First-principles data

Crystal	Space group	Functional	Average Bader volume of Sr [Å3]	Average Bader volume of Ir [Å3]	Average Bader volume of Ge [Å3]
Sr₂IrGe	No. 38	r2SCAN	21.6	38.1	31.1